1. Al$_{2}$SrGe$_{2}$ [No. 164]: r²SCAN volume 23.1 A^3/atom
2. CdAgMgCa [No. 216]: r²SCAN ρ$_{calc}$ 5.18 g/cm3, cohesive energy 2.17 eV per atom, DOS at the Fermi level 0.48 per eV per atom
3. chalcopyrite CuBS$_{2}$: r²SCAN ρ$_{calc}$ 4.09 g/cm3, formation energy with respect to competing phases -15 meV/atom, cohesive energy 4.43 eV per atom
4. Fe$_{4}$Ac$_{3}$LaO$_{12}$ [No. 6], transition: Néel: r²SCAN+U fit to orders Néel temperature in the mean-field approximation from a fit to the energies of magnetic configurations 1057 K, Curie-Weiss temperature from energy mapping -1115 K, magnon bandwidth W from a fit to the energies of magnetic configurations 112 meV, magnon speed from a fit to the energies of magnetic configurations 38.9 km s⁻¹